According to r2SCAN, intermetallic Pt3Ag7 (space group C2/m, no. 12) (-0.75% (001) biaxial strain) has a lattice parameter a of 14.44 Å, a unit cell dimension b of 4.028 Å, a lattice constant c of 5.751 Å, a mass per unit volume of 13.55 g/cm^3, a mean nearest-neighbor separation of 2.824 Å and a shortest Pt–neighbor distance in the first coordination shell of 2.793 Å.